First-principles data

Task: estimate the r2SCAN on r2SCAN+rVV10 geometries result for a surface O atom (bonded to H and Si, and to Hf of the adsorbate; level with the adsorbate-free surface's top heavy atom) beside the adsorbed product of the step O-HfCl3* + HCOOH → O-HfCl2(O2CH)* + HCl (earlier: HfCl4 binds at O-H and loses Cl as HCl) on (101)-oriented α-cristobalite SiO2 with a single-silanol surface concentration of 4.9 × 10¹⁴ cm⁻² (adsorbate coverage of 0.61 per nm²) (remark: the product may have lower forms).
Answer: net Bader charge of the oxygen atom in the ground state -1.46 e and q_Bader(O) with the core hole (hole charge included) -0.92 e

Q: What does r2SCAN on r2SCAN+rVV10 geometries give for an O atom (bonded to C; one of 5 alike) of intact adsorbed Mo(CO)6 on fluorinated (-111) surface of monoclinic HfO2 with 18.3 F atoms per nm² (adsorbate coverage of 0.76 per nm²) (remark: the surface is metastable, as it has a lower form; a bond of the surface opens)?
A: The net Bader charge of the oxygen atom in the ground state is -1.13 e, the q_Bader(O) with the core hole (hole charge included) is -0.67 e, the extra electrons in the adsorbate's Bader volumes with the core hole relative to the ground state (overestimate of charge transfer) is 0.05 and the highest minus lowest initial-state O 1s core-level shift (CLS) among like atoms is 0.43 eV.